Simulation summary

Compound	Symmetry	Method	Result
monoclinic K3Ca2NbO6	No. 12	r2SCAN meta-GGA	convex hull distance ΔE_hull 15 meV per atom; E_coh 5.17 eV per atom; density ρ 3.58 g/cm^3
orthorhombic WRh2Ir	No. 40	r2SCAN meta-GGA	imaginary part of the dielectric constant due to interband transitions at 3 eV 43; imaginary part of the dielectric constant due to interband transitions at 5 eV 11
monoclinic Hf4MoS	No. 12	r2SCAN meta-GGA	ρλ product along the least favorable axis 30.1 ×10⁻¹⁶ Ω m²
anatase-type ZrO2	I41/amd	r2SCAN meta-GGA	mean Bader effective charge QB of Zr 2.69 e; mean Bader effective charge QB of O -1.35 e